First-principles data

With optB88-vdW//rev-vdW-DF2, we obtain for the reaction Mo(N(CH3)2)(NH2)* → Mo(N(CH3)2)* + NH2* on Mo/N-terminated β-Mo2N(001) (remark: this method puts whole depositions too far uphill) a ΔE_rxn (species adsorbed separately) of 0.92 eV.